DFT results

the reaction Si2H6* → SiH3SiH2* + H* on Ni-terminated δ-Ni2Si(100) (axes b < a < c) precovered with 5.7 CO per nm² (1.05 nm² cell) was studied in RPBE//rev-vdW-DF2 (remark: the layer rearranges into a higher form than its reference, and a lower one may exist), where its reverse barrier height, Eb,rev, from products at infinite separation on the surface equals 0.49 eV.
the reaction Cu(acac)2(g) + 3 O3(g) → Cu(s) + 2 CH3C(O)CHO(g) + 2 CH2CO(g) + 3 O2(g) + H2O(g) (acac: acetylacetonate) was studied in r2SCAN+rVV10//rev-vdW-DF2 (remark: this method missed its lab check, putting depositions too far uphill), where its electronic reaction energy ΔEr equals -6.15 eV, its ΔrG at 200 °C, pi = 1 bar for every gas equals -9.74 eV, its ΔrG at 300 °C, pi = 1 bar for every gas equals -10.42 eV and its ΔrG at 400 °C, pi = 1 bar for every gas equals -11.10 eV.
The band of the bend of NH bonded to C and Hf (mixed with the rock of CH3 bonded to N; the higher in wavenumber of 2 such; one mode per cell) at the reacting site after the step O-HfCl3* + MeNH2 → O-HfCl2(NHMe)* + HCl (earlier: HfCl4 binds at O-H and loses Cl as HCl) on OH-terminated α-cristobalite SiO2(101) with 4.9 single Si-OH groups per nm² (in-plane cell area of 1.6 nm²) was studied in rev-vdW-DF2 (remark: such values missed their lab check in r2SCAN+rVV10; the product may have lower forms), where its band position (harmonic approximation) equals 1313 cm⁻¹.
Interstitial Fe in zinc-blende GaAs in F-43m (charge +1, spin 3/2, about C3v symmetry, nucleus: As with 4 Ga at 2.39 to 2.46 Å, 5.01 Å from the atom with the most spin) was studied in HSE06 hybrid DFT, where its CQ(⁷⁵As) equals 36.4 MHz, its asymmetry parameter η equals 0.00, its site spin magnetisation (Voronoi-cell integration) equals 0.004 electrons, its s-orbital spin population in the atom's PAW sphere equals 0.001 electrons and its p contribution to the site's PAW-sphere spin magnetisation equals 0.003 electrons.